Relaxed structures from a DFT study of these cases:
- N on Si's site with added H near the interface of pseudomorphic Si0.75Ge0.25 on Si(001)
- N on Si's site near the interface of pseudomorphic Si0.75Ge0.25 on Si(001)

They can include metastable forms and reference structures, such as a clean host or a free molecule. Learned potentials proposed many of the starting structures, and made any amorphous part.

A periodic cell (Ge30HNSi209), relaxed in r2SCAN:
241
Lattice="12.174 0 0 0 12.174 0 0 0 32.9198" pbc="T T T"
Si 7.915 0.599 0.691
Si 11.565 1.854 0.698
Si 3.039 3.034 0.716
Si 6.681 4.287 0.693
Ge 10.345 5.476 0.717
Si 1.83 6.686 0.711
Si 5.47 7.927 0.709
Ge 9.121 9.135 0.716
Ge 0.629 10.31 0.695
Si 4.27 11.567 0.718
Ge 0.014 0.029 2.095
Si 3.66 1.22 2.087
Ge 7.309 2.447 2.088
Si 10.967 3.637 2.111
Si 2.405 4.856 2.068
Si 6.105 6.112 2.06
Si 9.75 7.312 2.123
Si 1.231 8.484 2.113
Si 4.859 9.744 2.093
Si 8.473 10.982 2.093
Ge 4.245 5.51 3.446
Si 7.907 6.721 3.444
Si 1.861 0.623 3.476
Si 5.467 1.811 3.47
Si 9.159 3.041 3.485
Si 0.597 4.289 3.469
Si 11.576 7.908 3.482
Si 3.038 9.149 3.472
Si 6.67 10.367 3.47
Ge 10.303 11.58 3.505
Si 3.609 7.336 4.849
Si 7.292 8.531 4.8
Si 10.969 9.724 4.839
Si 2.465 10.989 4.835
Si 6.088 0.021 4.852
Si 9.716 1.258 4.904
Ge 1.205 2.451 4.878
Ge 4.864 3.643 4.885
Ge 8.526 4.893 4.863
Si 12.169 6.095 4.868
Si 7.883 0.667 6.242
Si 1.814 6.71 6.231
Ge 5.474 7.907 6.216
Ge 9.127 9.104 6.215
Ge 0.614 10.391 6.231
Si 4.259 11.637 6.213
Si 11.527 1.851 6.281
Si 3.024 3.075 6.294
Si 6.698 4.277 6.275
Si 10.367 5.494 6.267
Si 3.651 1.251 7.629
Si 7.296 2.473 7.641
Si 10.948 3.681 7.649
Si 2.421 4.91 7.63
Si 6.074 6.08 7.641
Si 9.703 7.28 7.643
Si 1.2 8.526 7.593
Ge 4.878 9.81 7.614
Ge 8.53 10.999 7.629
Si 12.167 0.053 7.652
Si 1.827 0.661 8.999
Si 5.465 1.884 8.998
Si 9.115 3.087 9.019
Si 0.602 4.309 9.005
Si 4.251 5.482 8.999
Si 7.88 6.693 9.012
Ge 11.543 7.952 9.014
Ge 2.996 9.177 9.009
Si 6.703 10.382 9.024
Si 10.365 11.61 9.033
Ge 6.1 0.053 10.395
Si 9.712 1.256 10.368
Si 1.247 2.497 10.354
Si 4.857 3.684 10.391
Si 8.488 4.904 10.399
Si 0.016 6.117 10.397
Ge 3.65 7.308 10.419
Ge 7.281 8.544 10.432
Si 10.939 9.799 10.424
Si 2.367 11.018 10.386
Ge 11.571 1.865 11.722
Si 7.936 0.67 11.793
Si 3.033 3.095 11.764
Si 6.671 4.305 11.768
Ge 10.327 5.597 11.789
Si 1.801 6.715 11.795
Si 9.128 9.203 11.807
Si 0.592 10.386 11.781
Ge 4.204 11.603 11.788
Si 5.443 7.933 11.856
Si 12.15 0.035 13.131
Si 3.593 1.276 13.148
Si 7.293 2.491 13.131
Si 2.448 4.912 13.148
Si 1.231 8.561 13.132
Ge 10.946 3.709 13.18
Si 6.093 6.112 13.181
Si 9.739 7.442 13.231
Si 8.494 11.011 13.162
Ge 4.792 9.765 13.285
Si 1.78 0.643 14.494
Ge 5.45 1.85 14.533
Si 9.065 3.128 14.523
Si 0.638 4.335 14.512
Si 4.258 5.522 14.539
Si 7.918 6.756 14.545
Si 10.326 11.636 14.491
Ge 11.616 8.108 14.635
Si 6.708 10.387 14.574
Si 2.879 9.183 14.68
Ge 9.644 1.27 15.884
Ge 1.197 2.485 15.891
Si 4.858 3.704 15.924
Si 8.512 4.93 15.91
Ge 0.045 6.135 15.949
Si 3.672 7.336 15.935
Si 7.412 8.589 15.925
Si 5.961 12.139 15.936
Si 11.189 10.087 16.015
Si 2.038 11.038 16.005
N 0.39 10.99 16.812
Si 7.811 0.584 17.289
Si 11.515 1.865 17.259
Si 3.074 3.01 17.289
Si 6.699 4.281 17.273
Si 10.343 5.487 17.285
Si 1.928 6.606 17.34
Si 5.544 7.94 17.267
Si 9.299 9.217 17.282
Si 4.07 11.498 17.274
H 0.945 9.419 17.975
Si 0.036 12.044 18.269
Si 3.668 1.181 18.637
Si 7.293 2.437 18.632
Si 10.947 3.661 18.649
Si 6.103 6.096 18.64
Si 9.78 7.324 18.639
Si 4.844 9.716 18.636
Si 8.503 10.95 18.642
Si 2.477 4.787 18.68
Si 1.32 8.281 18.828
Si 1.787 0.476 19.851
Si 10.445 11.487 19.851
Si 5.489 1.798 20
Si 9.134 3.012 19.991
Si 0.618 4.205 20.007
Si 4.298 5.443 20.019
Si 7.941 6.691 19.988
Si 6.683 10.322 19.99
Si 11.581 7.805 20.07
Si 3.116 9.044 20.084
Si 9.81 1.145 21.274
Si 1.201 2.316 21.282
Si 10.984 9.703 21.325
Si 2.442 10.914 21.331
Si 4.888 3.611 21.368
Si 8.534 4.844 21.351
Si 0.01 5.995 21.415
Si 3.704 7.232 21.425
Si 7.31 8.499 21.358
Si 6.103 12.146 21.354
Si 7.969 0.557 22.668
Si 11.576 1.773 22.697
Si 3.03 2.971 22.67
Si 6.717 4.226 22.721
Si 10.346 5.419 22.746
Si 1.842 6.645 22.745
Si 9.151 9.11 22.699
Si 0.622 10.313 22.705
Si 4.265 11.54 22.702
Si 5.521 7.868 22.756
Si 3.662 1.183 24.07
Si 7.347 2.384 24.05
Si 10.965 3.591 24.084
Si 2.439 4.797 24.068
Si 6.117 6.04 24.103
Si 9.752 7.277 24.071
Si 1.227 8.49 24.079
Si 4.877 9.713 24.073
Si 8.541 10.926 24.071
Si 0.011 12.135 24.073
Si 1.835 0.581 25.436
Si 5.503 1.792 25.414
Si 9.143 2.997 25.447
Si 0.616 4.219 25.441
Si 4.268 5.428 25.43
Si 11.573 7.886 25.44
Si 3.053 9.105 25.436
Si 6.706 10.325 25.431
Si 10.36 11.536 25.442
Si 7.938 6.666 25.451
Si 9.75 1.183 26.815
Si 1.228 2.403 26.807
Si 4.891 3.613 26.792
Si 8.54 4.834 26.805
Si 0.008 6.056 26.798
Si 3.658 7.268 26.786
Si 7.315 8.499 26.797
Si 10.965 9.712 26.805
Si 2.444 10.932 26.8
Si 6.096 12.149 26.796
Si 5.483 7.887 28.149
Si 7.915 0.586 28.167
Si 11.576 1.805 28.173
Si 3.061 3.019 28.159
Si 6.705 4.236 28.162
Si 10.359 5.45 28.167
Si 1.834 6.675 28.157
Si 9.135 9.113 28.166
Si 0.618 10.329 28.163
Si 4.267 11.548 28.162
Si 3.661 1.201 29.531
Si 7.308 2.414 29.531
Si 10.967 3.633 29.539
Si 2.448 4.852 29.519
Si 6.087 6.066 29.52
Si 9.74 7.282 29.521
Si 1.228 8.504 29.523
Si 4.877 9.715 29.513
Si 8.525 10.94 29.532
Si 0.012 12.155 29.53
Si 1.834 0.599 30.895
Si 5.479 1.817 30.901
Si 9.13 3.029 30.893
Si 0.626 4.253 30.89
Si 4.262 5.47 30.894
Si 7.907 6.685 30.881
Si 11.568 7.897 30.875
Si 3.057 9.115 30.885
Si 6.692 10.336 30.886
Si 10.354 11.562 30.887
Si 8.499 4.859 32.239
Si 0.024 6.089 32.245
Si 7.278 8.506 32.243
Si 10.956 9.726 32.223
Si 2.477 10.952 32.242
Si 9.746 1.21 32.263
Si 1.225 2.429 32.258
Si 4.86 3.647 32.265
Si 3.654 7.297 32.266
Si 6.089 12.162 32.259

A periodic cell (Ge30HNSi209, charge +1, net moment 1 μB), relaxed in r2SCAN:
241
Lattice="12.174 0 0 0 12.174 0 0 0 32.9198" pbc="T T T"
Si 7.912 0.601 0.689
Si 11.561 1.855 0.692
Si 3.035 3.036 0.711
Si 6.678 4.289 0.691
Ge 10.341 5.476 0.717
Si 1.826 6.687 0.711
Si 5.468 7.929 0.708
Ge 9.119 9.136 0.715
Ge 0.627 10.311 0.692
Si 4.267 11.568 0.716
Ge 0.008 0.027 2.091
Si 3.656 1.217 2.084
Ge 7.307 2.445 2.087
Si 10.967 3.633 2.111
Si 2.404 4.852 2.066
Si 6.103 6.11 2.061
Si 9.746 7.309 2.124
Si 1.226 8.482 2.113
Si 4.853 9.74 2.091
Si 8.467 10.977 2.091
Ge 4.252 5.487 3.446
Si 7.913 6.699 3.445
Si 1.866 0.599 3.471
Si 5.472 1.788 3.466
Si 9.165 3.018 3.481
Si 0.608 4.263 3.467
Si 11.582 7.883 3.482
Si 3.042 9.126 3.472
Si 6.671 10.341 3.468
Ge 10.308 11.555 3.499
Si 7.292 8.503 4.804
Si 10.971 9.698 4.837
Si 2.466 10.963 4.833
Si 6.088 12.166 4.847
Si 9.72 1.23 4.899
Ge 1.216 2.421 4.879
Ge 4.872 3.615 4.885
Ge 8.533 4.865 4.862
Si 0.006 6.065 4.866
Si 3.613 7.309 4.852
Si 7.893 0.617 6.232
Si 1.83 6.658 6.236
Ge 5.484 7.856 6.223
Ge 9.138 9.059 6.213
Ge 0.625 10.343 6.23
Si 4.268 11.592 6.212
Si 11.542 1.798 6.273
Si 3.044 3.02 6.296
Si 6.715 4.228 6.273
Si 10.388 5.44 6.261
Si 3.672 1.196 7.643
Si 7.307 2.414 7.636
Si 10.963 3.62 7.646
Si 2.436 4.849 7.634
Si 6.083 6.021 7.647
Si 9.724 7.225 7.628
Si 1.212 8.476 7.595
Ge 4.887 9.764 7.615
Ge 8.539 10.954 7.629
Si 0.005 0.002 7.652
Si 1.845 0.59 9
Si 5.5 1.81 9.015
Si 9.136 2.992 9.006
Si 0.624 4.221 9.004
Si 4.271 5.386 9.01
Si 7.914 6.618 8.991
Ge 11.561 7.881 9.011
Ge 3.017 9.106 9.01
Si 6.718 10.325 9.022
Si 10.386 11.54 9.033
Si 9.737 1.174 10.383
Si 1.26 2.411 10.373
Si 4.863 3.584 10.427
Si 8.492 4.805 10.363
Si 0.03 6.031 10.381
Ge 3.675 7.226 10.409
Ge 7.329 8.479 10.397
Si 10.962 9.729 10.424
Si 2.391 10.949 10.389
Ge 6.147 12.161 10.43
Ge 11.599 1.753 11.748
Ge 10.332 5.462 11.738
Si 8.005 0.566 11.849
Si 3.038 2.959 11.813
Si 6.704 4.207 11.767
Si 1.827 6.604 11.772
Si 5.513 7.83 11.799
Si 9.155 9.131 11.805
Si 0.624 10.294 11.78
Ge 4.232 11.535 11.789
Si 7.322 2.404 13.149
Si 9.713 7.295 13.139
Si 1.267 8.451 13.098
Si 3.57 1.131 13.242
Ge 10.952 3.61 13.177
Si 2.455 4.809 13.154
Si 6.121 6.026 13.163
Ge 4.913 9.674 13.191
Si 0.016 12.098 13.168
Si 8.613 10.917 13.255
Ge 5.468 1.774 14.541
Si 0.656 4.176 14.513
Si 4.292 5.418 14.512
Si 7.932 6.679 14.535
Ge 11.591 7.871 14.481
Si 3.049 9.022 14.523
Si 1.765 0.409 14.641
Si 9.099 3.023 14.551
Si 6.752 10.329 14.575
Si 10.491 11.471 14.646
Ge 9.701 1.174 15.94
Ge 1.2 2.351 15.94
Si 4.871 3.638 15.922
Si 8.524 4.862 15.911
Ge 0.046 6.006 15.9
Si 3.73 7.243 15.88
Si 7.437 8.536 15.919
Si 5.984 12.088 15.943
Si 11.34 9.668 16.024
Si 2.187 10.625 16.001
N 0.817 9.72 16.81
Si 1.904 6.665 17.249
Si 5.553 7.928 17.25
Si 7.817 0.572 17.305
Si 11.494 1.916 17.347
Si 3.059 3.031 17.291
Si 6.696 4.266 17.274
Si 10.328 5.505 17.284
Si 9.313 9.186 17.282
Si 4.086 11.472 17.276
H 0.29 11.278 17.992
Si 1.182 8.659 18.261
Si 3.62 1.196 18.641
Si 7.28 2.441 18.643
Si 2.442 4.863 18.647
Si 6.09 6.1 18.629
Si 9.732 7.334 18.639
Si 4.879 9.734 18.628
Si 8.538 10.967 18.649
Si 10.915 3.731 18.679
Si 12.08 0.243 18.839
Si 11.611 8.046 19.85
Si 2.944 9.209 19.849
Si 5.452 1.836 19.994
Si 9.094 3.078 20.018
Si 0.599 4.322 20.006
Si 4.256 5.511 19.992
Si 7.903 6.727 19.996
Si 6.698 10.362 19.99
Si 1.818 0.721 20.076
Si 10.275 11.652 20.084
Si 0.016 6.21 21.284
Si 3.576 7.378 21.273
Si 10.95 9.783 21.33
Si 2.409 10.995 21.327
Si 6.079 0.022 21.354
Si 9.684 1.289 21.424
Si 1.208 2.534 21.415
Si 4.854 3.683 21.355
Si 8.501 4.913 21.363
Si 7.285 8.548 21.357
Si 11.549 1.882 22.742
Si 6.676 4.297 22.721
Si 10.359 5.555 22.668
Si 1.814 6.752 22.7
Si 5.42 7.962 22.669
Si 9.127 9.159 22.701
Si 0.595 10.387 22.705
Si 4.241 11.589 22.698
Si 7.87 0.652 22.755
Si 3.044 3.11 22.75
Si 12.161 0.038 24.077
Si 3.636 1.248 24.07
Si 7.272 2.481 24.1
Si 10.948 3.729 24.066
Si 2.423 4.937 24.086
Si 6.042 6.137 24.051
Si 9.726 7.342 24.07
Si 1.202 8.567 24.073
Si 4.85 9.773 24.068
Si 8.513 10.985 24.075
Si 1.815 0.643 25.438
Si 5.453 1.857 25.449
Si 9.122 3.095 25.43
Si 0.599 4.31 25.441
Si 4.247 5.526 25.447
Si 7.887 6.731 25.415
Si 11.553 7.948 25.436
Si 3.03 9.167 25.437
Si 6.683 10.371 25.431
Si 10.338 11.598 25.439
Si 6.073 0.025 26.797
Si 9.73 1.26 26.793
Si 1.204 2.473 26.796
Si 4.846 3.687 26.802
Si 8.494 4.908 26.793
Si 12.158 6.127 26.807
Si 3.638 7.346 26.806
Si 7.292 8.549 26.794
Si 10.945 9.772 26.802
Si 2.424 10.991 26.801
Si 7.904 0.636 28.154
Si 11.558 1.857 28.161
Si 3.03 3.073 28.166
Si 6.678 4.283 28.162
Si 10.328 5.504 28.158
Si 1.817 6.727 28.167
Si 5.472 7.937 28.161
Si 9.12 9.155 28.16
Si 0.602 10.374 28.162
Si 4.252 11.59 28.165
Si 12.169 0.027 29.521
Si 3.642 1.244 29.527
Si 7.288 2.454 29.524
Si 10.941 3.679 29.528
Si 2.422 4.898 29.527
Si 6.067 6.106 29.524
Si 9.722 7.326 29.522
Si 1.21 8.551 29.529
Si 4.864 9.76 29.522
Si 8.512 10.985 29.521
Si 1.822 0.624 30.89
Si 5.468 1.842 30.897
Si 9.117 3.053 30.887
Si 0.604 4.28 30.888
Si 4.249 5.494 30.897
Si 7.896 6.71 30.882
Si 11.557 7.923 30.877
Si 3.049 9.14 30.889
Si 6.689 10.367 30.885
Si 10.346 11.588 30.88
Si 8.488 4.878 32.238
Si 0.01 6.11 32.247
Si 7.268 8.529 32.241
Si 10.945 9.75 32.222
Si 2.465 10.974 32.241
Si 6.079 0.011 32.258
Si 9.734 1.23 32.257
Si 1.212 2.451 32.253
Si 4.85 3.666 32.263
Si 3.642 7.317 32.267

A periodic cell (Ge30HNSi209), relaxed in r2SCAN:
241
Lattice="12.174 0 0 0 12.174 0 0 0 32.9198" pbc="T T T"
Si 7.914 0.598 0.69
Si 11.564 1.854 0.696
Si 3.038 3.034 0.715
Si 6.68 4.287 0.692
Ge 10.344 5.475 0.716
Si 1.829 6.686 0.71
Si 5.469 7.926 0.708
Ge 9.12 9.134 0.715
Ge 0.628 10.31 0.693
Si 4.269 11.566 0.717
Ge 0.012 0.028 2.093
Si 3.659 1.219 2.086
Ge 7.308 2.446 2.087
Si 10.966 3.636 2.11
Si 2.404 4.855 2.067
Si 6.104 6.111 2.059
Si 9.749 7.311 2.123
Si 1.229 8.483 2.112
Si 4.857 9.743 2.091
Si 8.472 10.98 2.092
Ge 4.245 5.508 3.444
Si 7.907 6.719 3.444
Si 1.861 0.621 3.475
Si 5.467 1.808 3.469
Si 9.158 3.039 3.484
Si 0.597 4.286 3.468
Si 11.576 7.905 3.481
Si 3.038 9.147 3.471
Si 6.669 10.364 3.469
Ge 10.303 11.578 3.503
Si 3.609 7.333 4.848
Si 7.291 8.528 4.8
Si 10.968 9.722 4.838
Si 2.464 10.986 4.833
Si 6.087 0.018 4.85
Si 9.715 1.256 4.903
Ge 1.206 2.448 4.878
Ge 4.864 3.64 4.884
Ge 8.525 4.89 4.862
Si 12.169 6.092 4.866
Si 7.882 0.663 6.24
Si 1.814 6.705 6.23
Ge 5.474 7.902 6.216
Ge 9.127 9.1 6.214
Ge 0.613 10.387 6.23
Si 4.258 11.633 6.211
Si 11.527 1.847 6.28
Si 3.024 3.07 6.293
Si 6.697 4.273 6.274
Si 10.368 5.489 6.266
Si 3.652 1.246 7.63
Si 7.295 2.468 7.639
Si 10.948 3.675 7.649
Si 2.421 4.905 7.63
Si 6.073 6.075 7.641
Si 9.704 7.275 7.64
Si 1.2 8.521 7.592
Ge 4.878 9.806 7.612
Ge 8.529 10.995 7.628
Si 12.167 0.049 7.651
Si 1.827 0.657 8.998
Si 5.467 1.878 8.999
Si 9.114 3.079 9.017
Si 0.603 4.303 9.005
Si 4.25 5.473 9.001
Si 7.882 6.686 9.008
Ge 11.543 7.946 9.012
Ge 2.997 9.171 9.008
Si 6.702 10.378 9.023
Si 10.365 11.605 9.032
Ge 6.104 0.047 10.398
Si 9.712 1.249 10.368
Si 1.248 2.491 10.355
Si 4.854 3.674 10.395
Si 8.485 4.896 10.394
Si 0.016 6.111 10.395
Ge 3.651 7.302 10.418
Ge 7.285 8.538 10.426
Si 10.938 9.794 10.421
Si 2.368 11.013 10.384
Ge 11.57 1.861 11.722
Si 7.941 0.662 11.799
Si 3.03 3.084 11.771
Si 6.67 4.298 11.768
Ge 10.325 5.584 11.781
Si 1.802 6.708 11.795
Si 5.451 7.921 11.849
Si 9.129 9.196 11.805
Si 0.593 10.379 11.776
Ge 4.205 11.598 11.787
Si 12.152 0.028 13.125
Si 7.292 2.485 13.131
Si 1.231 8.557 13.129
Si 3.591 1.263 13.159
Ge 10.945 3.704 13.182
Si 2.447 4.906 13.151
Si 6.09 6.103 13.182
Si 9.729 7.425 13.219
Si 8.505 11.001 13.171
Ge 4.807 9.757 13.27
Si 1.765 0.64 14.505
Ge 5.45 1.849 14.536
Si 9.062 3.128 14.523
Si 0.636 4.335 14.514
Si 4.255 5.519 14.543
Si 7.914 6.748 14.546
Si 10.339 11.643 14.5
Ge 11.609 8.073 14.614
Si 6.712 10.381 14.575
Si 2.903 9.162 14.658
Ge 9.641 1.272 15.887
Ge 1.205 2.49 15.894
Si 4.857 3.703 15.927
Si 8.511 4.926 15.914
Si 3.659 7.326 15.943
Si 7.394 8.576 15.925
Si 5.977 12.141 15.934
Ge 0.052 6.13 15.959
Si 11.121 10.022 15.985
Si 2.131 11.025 15.973
N 0.442 10.813 16.938
Si 11.52 1.856 17.246
Si 7.815 0.585 17.296
Si 3.072 3.028 17.297
Si 6.696 4.283 17.276
Si 10.343 5.481 17.287
Si 5.531 7.939 17.27
Si 9.268 9.196 17.291
Si 4.102 11.506 17.284
Si 1.902 6.672 17.369
H 0.733 9.941 17.579
Si 0.019 12.086 18.357
Si 3.663 1.192 18.636
Si 7.29 2.44 18.635
Si 6.098 6.099 18.643
Si 4.837 9.714 18.647
Si 8.499 10.949 18.644
Si 10.951 3.651 18.651
Si 2.464 4.822 18.668
Si 9.786 7.318 18.651
Si 1.265 8.442 18.716
Si 1.799 0.498 19.881
Si 10.42 11.493 19.882
Si 5.484 1.804 20.004
Si 9.132 3.016 19.994
Si 0.618 4.223 20.005
Si 4.285 5.457 20.016
Si 7.938 6.694 19.989
Si 11.621 7.837 20.027
Si 3.062 9.046 20.041
Si 6.678 10.322 19.995
Si 9.797 1.157 21.29
Si 1.2 2.341 21.294
Si 10.982 9.695 21.325
Si 2.444 10.91 21.33
Si 4.88 3.624 21.365
Si 8.532 4.85 21.353
Si 0.003 6.025 21.395
Si 3.688 7.26 21.405
Si 7.308 8.5 21.362
Si 6.099 12.149 21.356
Si 7.958 0.563 22.678
Si 11.574 1.782 22.702
Si 3.031 2.983 22.678
Si 6.712 4.232 22.719
Si 10.35 5.43 22.738
Si 1.837 6.655 22.731
Si 5.508 7.873 22.747
Si 9.149 9.112 22.7
Si 0.618 10.319 22.702
Si 4.26 11.542 22.703
Si 3.659 1.188 24.07
Si 7.339 2.393 24.054
Si 10.961 3.602 24.082
Si 2.435 4.813 24.064
Si 6.112 6.048 24.098
Si 9.749 7.28 24.071
Si 1.224 8.495 24.074
Si 4.876 9.716 24.073
Si 8.538 10.928 24.073
Si 0.009 12.139 24.073
Si 1.832 0.585 25.435
Si 5.498 1.796 25.417
Si 9.14 3.003 25.446
Si 0.613 4.227 25.439
Si 4.265 5.436 25.428
Si 7.934 6.669 25.448
Si 11.571 7.891 25.437
Si 3.049 9.109 25.434
Si 6.703 10.328 25.431
Si 10.358 11.541 25.441
Si 9.747 1.188 26.813
Si 1.225 2.409 26.805
Si 4.886 3.62 26.791
Si 8.537 4.839 26.804
Si 0.006 6.062 26.797
Si 3.655 7.274 26.785
Si 7.312 8.501 26.797
Si 10.963 9.716 26.803
Si 2.441 10.936 26.799
Si 6.094 12.152 26.796
Si 5.481 7.89 28.149
Si 7.912 0.589 28.167
Si 11.573 1.809 28.171
Si 3.057 3.023 28.158
Si 6.702 4.239 28.161
Si 10.356 5.454 28.166
Si 1.832 6.679 28.157
Si 9.133 9.116 28.165
Si 0.616 10.332 28.162
Si 4.265 11.55 28.161
Si 3.658 1.204 29.529
Si 7.305 2.417 29.53
Si 10.965 3.636 29.537
Si 2.445 4.856 29.519
Si 6.084 6.069 29.519
Si 9.738 7.285 29.52
Si 1.226 8.507 29.522
Si 4.875 9.718 29.513
Si 8.523 10.942 29.531
Si 0.01 12.158 29.528
Si 1.832 0.6 30.893
Si 5.477 1.819 30.9
Si 9.128 3.03 30.892
Si 0.623 4.255 30.889
Si 4.26 5.471 30.893
Si 7.905 6.687 30.88
Si 11.566 7.899 30.875
Si 3.056 9.117 30.885
Si 6.691 10.337 30.885
Si 10.353 11.563 30.886
Si 8.497 4.86 32.238
Si 0.022 6.09 32.245
Si 7.277 8.507 32.242
Si 10.955 9.727 32.222
Si 2.475 10.953 32.241
Si 9.745 1.211 32.261
Si 1.223 2.43 32.257
Si 4.859 3.648 32.264
Si 3.652 7.298 32.265
Si 6.088 12.163 32.258
